DFT results

thermal ALD of Mo on Mo(110) using MoF<sub>5</sub> and Si<sub>2</sub>H<sub>6</sub>, doses: 10 Pa for 2 s then 100 Pa for 10 s, with 5 s purges by a mean-field microkinetic model on r2SCAN+rVV10//rev-vdW-DF2 (worse than guessing on published processes) (remark: this model missed its lab check; some by-products' volatility is assumed; self-limited growth; the outcome rests on a by-product's vapour pressure, which is very unsure) → net GPC (Mo, 200 °C) 9.5 atoms/nm²